First-principles data

RPBE gives P at the coincidence-site interface formed by Cu(111) and wurtzite-type AlN(0001) with Al termination (1 solute per 0.72 nm², 13:9 surface unit cell match, twist angle 13.9°, AlN strain -2.2% and -2.2%) (remark: the same calculation in r2SCAN missed its lab check; an idealized interface, with no sites tried inside the AlN; the conductor would break within itself first; includes a transfer of charge that parted faces wouldn't have) a Rice-Wang change in the work of separation per solute atom (negative if embrittling) (solute on the AlN fracture surface) of -1.81 eV.
RPBE gives Si substituting for Cu at the coincidence interface of Al-terminated θ-CuAl2(001) with Ti(0001) (one solute atom per 1.08 nm², matched at 3:15 surface cells, rotated by 15°, Ti strained by 0.1% and -3.6%) (remark: the same calculation in r2SCAN missed its lab check; an idealized interface, with no sites tried inside the Ti; the partner has distorted; the interface was relaxed in a higher electronic state; the conductor would break within itself first; the fracture surfaces are metastable) a Rice-Wang change in the work of separation per solute atom (negative if embrittling) (solute on the Ti fracture surface) of 0.61 eV.
GGA-PBEsol gives Ge dopant at the coincident-lattice interphase boundary between Ru(0001) and body-centred cubic Ta(110) (solute coverage 1 atom per 0.76 nm², 6:5 coincidence cell, 19.5° rotation, Ta strained 0.2% and -1.8%) (remark: the same calculation in r2SCAN missed its lab check; an idealized interface, with no sites tried inside the Ta; the conductor would break within itself first) a Rice-Wang change in the work of separation per solute atom (negative if embrittling) (solute on the Ru fracture surface) of -1.18 eV.
RPBE predicts that Si substituting for Al at the coincidence interface of IrAl(110) with Ta-terminated WC-type TaN(0001) (1 solute per 1.14 nm², 9:16 surface unit cell match, twist angle 5.9°, TaN strain -0.4% and -4.2%) (remark: the same calculation in r2SCAN missed its lab check; an idealized interface, with no sites tried inside the TaN; the conductor would break within itself first) has a Rice-Wang change in the work of separation per solute atom (negative if embrittling) (solute on the TaN fracture surface) of 2.17 eV.
r²SCAN gives Ni at the coincidence-site interface formed by Mo(110) and wurtzite-type AlN(000-1) with N termination (1 solute per 0.84 nm², 6:5 surface unit cell match, twist angle 19.5°, AlN strain 1.4% and -0.6%) (remark: this method missed its lab check; an idealized interface, with no sites tried inside the AlN; includes a transfer of charge that parted faces wouldn't have) a Rice-Wang change in the work of separation per solute atom (negative if embrittling) (solute on the AlN fracture surface) of -1.03 eV and a change in the work of separation per area (solute on the AlN fracture surface) of -0.20 J/m².
GGA-PBEsol gives Mn substituting for Si at the coincidence interface of tetragonal MoSi2(110) with β-Si3N4(0001) (1 solute per 0.53 nm², 3:1 surface unit cell match, twist angle 29.9°, Si3N4 strain 3.1% and 2.8%) (remark: the same calculation in r2SCAN missed its lab check; an idealized interface, with no sites tried inside the Si3N4; the fracture surfaces are metastable; includes a transfer of charge that parted faces wouldn't have) a Rice-Wang change in the work of separation per solute atom (negative if embrittling) (solute on the Si3N4 fracture surface) of 0.82 eV.
RPBE gives Br segregated at the Σ5 (210)[001] symmetric tilt grain boundary in bcc Mo (areal solute density 1/0.89 nm⁻²) (remark: only its sign in r2SCAN was checked against measurements) a Rice-Wang change in the work of separation per solute atom (negative if embrittling) (solute left where the cleavage finds it) of -4.05 eV.
r²SCAN predicts that ruthenium substituted for nickel at the (011) twin boundary in MnP-structured NiSi (areal solute density 1/0.66 nm⁻²) (remark: not checked against measurements) has a Rice-Wang change in the work of separation per solute atom (negative if embrittling) (solute at its most stable site on either fracture surface) of 0.13 eV, a change in the work of separation per area (solute at its most stable site on either fracture surface) of 0.03 J/m² and a free-surface segregation energy from a substitutional site in bulk NiSi (negative if bound) (solute at its most stable site on either fracture surface) of 0.06 eV.
r²SCAN predicts that Mo-segregated Rh(111)/TiN(001) coincidence interface (1 solute per 1.00 nm², 16:11 surface unit cell match, twist angle 4.3°, TiN strain 2.4% and -0.8%) (remark: this method missed its lab check; an idealized interface, with no sites tried inside the TiN; the host has moments that may be an artifact) has a Rice-Wang change in the work of separation per solute atom (negative if embrittling) (solute on the TiN fracture surface) of 5.22 eV and a change in the work of separation per area (solute on the TiN fracture surface) of 0.84 J/m².
GGA-PBEsol predicts that W substituting for Mo at the tetragonal MoSi2(110)/Ti-terminated TiN(111) coincidence interface (1 solute per 0.71 nm², 4:9 surface unit cell match, twist angle 0.1°, TiN strain 0.9% and 0.6%) (remark: the same calculation in r2SCAN missed its lab check; an idealized interface, with no sites tried inside the TiN; the conductor would break within itself first) has a Rice-Wang change in the work of separation per solute atom (negative if embrittling) (solute on the MoSi2 fracture surface) of 0.06 eV.
RPBE gives Al at the coincidence interface of Cu(111) with W(110) (one solute atom per 1.11 nm², matched at 10:8 surface cells, rotated by 5.3°, W strained by -0.3% and -2.3%) (remark: the same calculation in r2SCAN missed its lab check; an idealized interface, with no sites tried inside the W; the conductor would break within itself first) a Rice-Wang change in the work of separation per solute atom (negative if embrittling) (solute on the W fracture surface) of 0.49 eV.
RPBE gives hydrogen impurity at the CSL Σ5 (210)[001] symmetric tilt boundary in fcc aluminum (areal solute density 1/0.89 nm⁻²) (remark: only its sign in r2SCAN was checked against measurements) a Rice-Wang change in the work of separation per solute atom (negative if embrittling) (solute at its most stable site on either fracture surface) of -0.52 eV.